{"formula": "Sc3GeS2", "sg": "P-3m1", "case": "(11-20) surface plane, 3.7 Å film", "xc": "HSE12+SOC", "computed band gap Eg [eV]": 0.00}
{"formula": "BaZn2Sb2", "sg": "I4/mmm", "case": "Te substituting for Sb, 1 in 10", "xc": "DFT-r2SCAN", "lattice constant a [Å]": 4.404, "lattice parameter c [Å]": 14.41, "⟨d⟩ from the doped site to its 4 NNs [Å]": 2.862, "ΔV_atom/V_atom [%]": 0.889}